First-principles data

Task: estimate the PBE+D3(BJ) result for a neutral Si vacancy (site 2 of 2) in GeSi2N4 (P21/m) (28-atom cell, from the pure elements) (remark: doubtful: it includes the strain energy of another functional's geometry).
Answer: ΔE_f 11.42 eV

Task: estimate the PET-MAD-S 1.6+D3(BJ) (machine-learned potential) result for a neutral Cd antisite on the Zn site in Cd₂HgZnTe₄ (P3m1) (pure-element reservoirs, 32-atom supercell).
Answer: ΔE_f -0.10 eV

Task: estimate the MACE-MPA-0 (machine-learned potential) result for a neutral Ba vacancy (site 2 of 3) in Ba2TaSnO6 (P4/mmm) (40-atom cell, from the pure elements).
Answer: ΔE_f 1.63 eV

Task: estimate the DFT (PBE) result for the neutral O vacancy (site 6 of 8) in Hf₂ZrTiO₈ (Pm) (pure-element reservoirs, 24-atom supercell) (remark: doubtful).
Answer: ΔE_f 6.48 eV